Computed values

O9 Si4 Sn1 [C2] by MACE-MPA-0 (machine-learned potential) → E_f -2.63 eV atom⁻¹
In1 Ru2 Y3 [P4/mmm] by BEEF-vdW → E_f -0.43 eV atom⁻¹
Al1 Cr5 [P4/mmm] by LAK (remark: doubtful: it includes the strain energy of another functional's geometry) → E_f -0.04 eV atom⁻¹
C6 Si2 V1 W3 [P3m1] by PBEsol → E_f 0.32 eV atom⁻¹